{"formula": "a-In-Sn-Zn-O (In:Sn:Zn = 3:1:2) containing an H_i defect", "case": "+1 charge state, hydroxyl O coordinated to In (2.13 Å), Zn (2.18 Å) and In (2.38 Å), H 2.15 Å from its second-nearest O", "xc": "r2SCAN meta-GGA", "remark": "a learned potential made the glass; this method's wavenumbers just missed their lab check", "harmonic O–H bond-stretching wavenumber [1/cm]": 3630, "O-H bond length [Å]": 0.971, "Bader charge of H [e]": 0.57}
{"formula": "interstitial H in amorphous In-Mg-O with an In/Mg atomic ratio of 5/1", "case": "q = -1, O–H group with O–In = 2.13, 2.18, 2.36 Å and H···O = 1.58 Å to the next O", "xc": "r2SCAN meta-GGA", "remark": "a learned potential made the glass; this method's wavenumbers just missed their lab check", "harmonic O–H bond-stretching wavenumber [1/cm]": 2861, "O-H bond length [Å]": 1.005, "Bader charge of H [e]": 0.62}
{"formula": "a-In-Sn-Zn-O (In:Sn:Zn = 1:1:1) containing an H_i defect", "case": "charge -1, hydroxyl configuration, O coordinated to Sn at 2.12 Å and In at 2.14 Å, second-nearest O to H at 1.82 Å", "xc": "r2SCAN meta-GGA", "remark": "a learned potential made the glass; this method's wavenumbers just missed their lab check", "harmonic O–H bond-stretching wavenumber [1/cm]": 3383, "O-H bond length [Å]": 0.981, "Bader charge of H [e]": 0.63}
{"formula": "interstitial H in amorphous In2O3 (in cells of 150 atoms)", "case": "q = +1, O–H group with O–In = 2.28, 2.31, 2.41 Å and H···O = 2.44 Å to the next O", "xc": "r2SCAN meta-GGA", "remark": "a learned potential made the glass; this method's wavenumbers just missed their lab check", "harmonic O–H bond-stretching wavenumber [1/cm]": 3635, "O-H bond length [Å]": 0.972, "Bader charge of H [e]": 0.57}
{"formula": "interstitial H in amorphous In-Sn-O with an In/Sn atomic ratio of 9/1", "case": "-1 charge state, OH with O bonded to In×2 (2.17/2.19 Å), d(H···O) = 1.85 Å to the next O", "xc": "r2SCAN meta-GGA", "remark": "a learned potential made the glass; this method's wavenumbers just missed their lab check", "harmonic O–H bond-stretching wavenumber [1/cm]": 3401, "O-H bond length [Å]": 0.981, "Bader charge of H [e]": 0.61}
{"formula": "a-In-Si-Zn-O (In:Si:Zn = 3:1:2) containing an H_i defect", "case": "-1 charge state, OH with O bonded to In×2 (2.15/2.26 Å), d(H···O) = 1.96 Å to the next O", "xc": "r2SCAN meta-GGA", "remark": "a learned potential made the glass; this method's wavenumbers just missed their lab check", "harmonic O–H bond-stretching wavenumber [1/cm]": 3614, "O-H bond length [Å]": 0.970, "Bader charge of H [e]": 0.58}
{"formula": "a-In-Ga-Sn-O (In:Ga:Sn = 4:1:1) containing an H_i defect", "case": "-1 charge state, OH with O bonded to Sn×2 (2.07/2.11 Å), d(H···O) = 2.38 Å to the next O", "xc": "r2SCAN meta-GGA", "remark": "a learned potential made the glass; this method's wavenumbers just missed their lab check", "harmonic O–H bond-stretching wavenumber [1/cm]": 3582, "O-H bond length [Å]": 0.975, "Bader charge of H [e]": 0.62}
{"formula": "a-In-Al-Zn-O (In:Al:Zn = 3:1:2) containing an H_i defect", "case": "charge +1, hydroxyl configuration, O coordinated to Al at 1.72 Å and Zn at 1.89 Å, second-nearest O to H at 1.42 Å", "xc": "r2SCAN meta-GGA", "remark": "a learned potential made the glass; this method's wavenumbers just missed their lab check", "harmonic O–H bond-stretching wavenumber [1/cm]": 2175, "O-H bond length [Å]": 1.048, "Bader charge of H [e]": 0.65}
{"formula": "interstitial H in amorphous In-Y oxide (In:Y = 5:1)", "case": "charge -1, as a hydroxyl whose O is bonded to In at 2.13 Å, In at 2.16 Å, Y at 2.37 Å, with the next O 1.53 Å from H", "xc": "r2SCAN meta-GGA", "remark": "a learned potential made the glass; this method's wavenumbers just missed their lab check", "harmonic O–H bond-stretching wavenumber [1/cm]": 2646, "O-H bond length [Å]": 1.018, "Bader charge of H [e]": 0.62}
{"formula": "a-In-Ga-Mg-O (In:Ga:Mg = 1:1:1) containing an H_i defect", "case": "charge +1 (hydroxyl), O–Mg bond lengths 2.08 and 2.09 Å, O–In 2.10 Å, H to next O 1.67 Å", "xc": "r2SCAN meta-GGA", "remark": "a learned potential made the glass; this method's wavenumbers just missed their lab check", "harmonic O–H bond-stretching wavenumber [1/cm]": 3088, "O-H bond length [Å]": 0.997, "Bader charge of H [e]": 0.61}
{"formula": "interstitial hydrogen in amorphous SnO2", "case": "+1 charge state, OH with O bonded to Sn×2 (2.03/2.06 Å), d(H···O) = 1.58 Å to the next O", "xc": "r2SCAN meta-GGA", "remark": "a learned potential made the glass; this method's wavenumbers just missed their lab check", "harmonic O–H bond-stretching wavenumber [1/cm]": 2748, "O-H bond length [Å]": 1.014, "Bader charge of H [e]": 0.64}
{"formula": "a-In-Mg-Zn-O (In:Mg:Zn = 3:1:2) containing an H_i defect", "case": "charge +1 (hydroxyl), O–Mg bond lengths 2.05 and 2.12 Å, O–In 2.25 Å, H to next O 1.74 Å", "xc": "r2SCAN meta-GGA", "remark": "a learned potential made the glass; this method's wavenumbers just missed their lab check", "harmonic O–H bond-stretching wavenumber [1/cm]": 3363, "O-H bond length [Å]": 0.980, "Bader charge of H [e]": 0.60}
{"formula": "interstitial H in amorphous In-Si-O with an In/Si atomic ratio of 5/1", "case": "q = +1, O–H group with O–In = 2.20, 2.23, 2.25 Å and H···O = 1.58 Å to the next O", "xc": "r2SCAN meta-GGA", "remark": "a learned potential made the glass; this method's wavenumbers just missed their lab check", "harmonic O–H bond-stretching wavenumber [1/cm]": 2764, "O-H bond length [Å]": 1.012, "Bader charge of H [e]": 0.62}
{"formula": "a-In-Ga-Sn-O (In:Ga:Sn = 1:1:1) containing an H_i defect", "case": "charge -1, hydroxyl O bonded to Sn at 2.20 Å and In at 2.31 and 2.41 Å, next O at 1.64 Å from H", "xc": "r2SCAN meta-GGA", "remark": "a learned potential made the glass; this method's wavenumbers just missed their lab check", "harmonic O–H bond-stretching wavenumber [1/cm]": 2845, "O-H bond length [Å]": 1.011, "Bader charge of H [e]": 0.62}
{"formula": "interstitial H in amorphous In-Ti-O with an In/Ti atomic ratio of 5/1", "case": "q = -1, O–H group with O–In = 2.22, 2.27, 2.31 Å and H···O = 1.97 Å to the next O", "xc": "r2SCAN meta-GGA", "remark": "a learned potential made the glass; this method's wavenumbers just missed their lab check", "harmonic O–H bond-stretching wavenumber [1/cm]": 3417, "O-H bond length [Å]": 0.981, "Bader charge of H [e]": 0.60}
{"formula": "a-In-Sn-Zn-O (In:Sn:Zn = 4:1:1) containing an H_i defect", "case": "q = -1, O–H group with O–In = 2.24, 2.30, 2.37 Å and H···O = 1.74 Å to the next O", "xc": "r2SCAN meta-GGA", "remark": "a learned potential made the glass; this method's wavenumbers just missed their lab check", "harmonic O–H bond-stretching wavenumber [1/cm]": 3381, "O-H bond length [Å]": 0.981, "Bader charge of H [e]": 0.60}